Computed values

| compound | space group | system | method | remark | γ_surf [J m⁻²] | observed |
|---|---|---|---|---|---|---|
| ordered Hf₀.₅Ti₀.₅N | I4₁/amd, #141 | (001) face, 6.5 Å thick | LDA | - | 1.88 | - |
| CaRhSi | P4/nmm | (100) surface, 8.2 Å film | PET-OMAD-S (machine-learned potential) | - | 1.19 | - |
| PdPtTe₂Se₂ | Pc, #7 | (010) face, 6.5 Å thick | rVV10 | doubtful: it includes the strain energy of another functional's geometry | 0.32 | - |
| BaLaZn2Si2 | P-3m1 | (11-20) surface, 4.2 Å film | MACE-MPA-0 (machine-learned potential) | - | 0.89 | - |
| VSn2 | P6222 | (0001) surface, 4.9 Å film | MACE-MPA-0 (machine-learned potential) | - | 0.65 | - |
| Sc4InBiN2 | P-6m2 | (11-20) surface, 8.2 Å film | PET-MAD-S 1.6 (machine-learned potential) | - | 1.24 | - |
| InZnPtZr | F4̄3m, #216 | (110) face, 6.9 Å thick | r²SCAN | - | 1.12 | - |
| W₂TaZrC₄ | P2₁/m, #11 | (100) face, 11.9 Å thick | r2SCAN+SOC | doubtful: it includes the strain energy of another functional's geometry | 3.16 | - |
| Rh₂CsAs₂ | I4/mmm, #139 | (101) face, 11.5 Å thick | LDA | doubtful: it includes the strain energy of another functional's geometry | 1.03 | - |
| AuNb₃ | P4/mmm, #123 | (110) face, 9.5 Å thick | HSE06 | doubtful: it includes the strain energy of another functional's geometry | 2.05 | - |
| Cs2SnCl6 | P-3m1 | (10-10) surface, 12.5 Å film | GGA-PBEsol | - | 0.11 | - |
| CdNa₆Ge₂ | C2/m, #12 | (010) face, 5.2 Å thick | HSE12s | doubtful: it includes the strain energy of another functional's geometry | 0.32 | - |
| Pt₂ZrSi₂ | P4/nmm, #129 | (100) face, 5.8 Å thick | r²SCAN | - | 1.85 | - |
| HfBe₂ | P6/mmm, #191 | (112̄0) face, 7.5 Å thick | r2SCAN+rVV10 | doubtful: it includes the strain energy of another functional's geometry | 2.93 | - |
| RbCsHOCl | Cm, #8 | (010) face, 6.5 Å thick | GGA-PBEsol | - | 0.29 | - |
| Zn₅AuNi₆ | P2/m, #10 | (001) face, 18.7 Å thick | GGA-PBEsol | doubtful: the cell's symmetry or starting geometry may have kept it from a lower structure | 1.81 | - |
| SrCu2AsSb | P4/nmm | (100) surface, 6.6 Å film | GGA-PBEsol | - | 0.77 | - |
| Cu₄U₂As₅ | I4/mmm, #139 | (101) face, 7.8 Å thick | GGA-PBEsol | - | 1.07 | - |
| Be₂CaN₂ | I4/mcm, #140 | (100) face, 5.5 Å thick | r2SCAN+D4 | - | 2.50 | - |
| AuCu4 | Immm | (010) surface, 7.1 Å film | EAM (force field) | - | 1.46 | Cu0.8Au0.2 (alloy): mean surface energy 1.16 J/m² (1123 K) |
| PbTe3 | P4/nmm | (100) surface, 13.4 Å film | GGA-PBEsol | doubtful: the reference from which the result counts may be unsound | 0.25 | - |
| TiTl₂LiCl₆ | P3̄m1, #164 | (101̄0) face, 5.9 Å thick | GGA-PBEsol | - | 0.07 | - |
| CuAg₃ | P4/nmm, #129 | (100) face, 7.1 Å thick | EAM (force field) | - | 1.08 | - |
| Al₆NiCo | R3m, #160 | (112̄0) face, 6.9 Å thick | r2SCAN+rVV10 | doubtful: it includes the strain energy of another functional's geometry | 1.41 | - |